{"compound": "InGaAlAs3", "space_group": "P3m1", "system": "(11-20) slab, slab thickness = 4.1 Å", "method": "PBE+D4", "IP [eV]": 5.32}
{"compound": "WMoS2Se2", "space_group": "Cm", "system": "2D sheet, 2 ML", "method": "SCAN", "remark": "doubtful", "IP [eV]": 4.62}
{"compound": "Al8Te4SeS3", "system": "2D sheet", "method": "HSE06@PBE", "remark": "doubtful", "IP [eV]": 5.43}
{"compound": "LiBiSeTe", "space_group": "Pmn21", "system": "(100) slab, slab thickness = 8.9 Å", "method": "PBEsol", "IP [eV]": 4.88}
{"compound": "SnBiSbS4", "system": "2D sheet", "method": "HSE06@PBE", "remark": "doubtful", "IP [eV]": 6.16}
{"compound": "Ge2SiP3", "space_group": "Cm", "system": "2D sheet, 2 ML", "method": "PBE+D3(BJ)", "IP [eV]": 5.01}
{"compound": "low quartz (SiO2)", "system": "(0001) slab, slab thickness = 5.5 Å", "method": "HSEsol", "IP [eV]": 9.60, "lab value": "SiO2 (amorphous): ionisation energy 9.4 eV"}
{"compound": "In3GaTe2Se2", "space_group": "C2", "system": "(100) surface, 12.2 Å film", "method": "PBEsol", "remark": "doubtful: the cells may differ in a second way, such as a distortion that only some of them made, so their differences needn't come from the stated change", "IP [eV]": 4.83}